Compound & Symmetry & System & Method & Remark & Defect formation energy relative to the lowest-energy Mo site at the Ru-rich limit where a native defect becomes spontaneous [eV] & Defect formation energy relative to the lowest-energy Mo site at the Al-rich limit where a native defect becomes spontaneous [eV] & Formation energy relative to the most stable Mo site, at the midpoint of the chemical potential range [eV] \\
\hline
ruthenium aluminide (RuAl) & No. 221 & Mo at the Ru position & GGA-PBEsol & not checked against measurements & 2.79 & 0.52 & 1.66 \\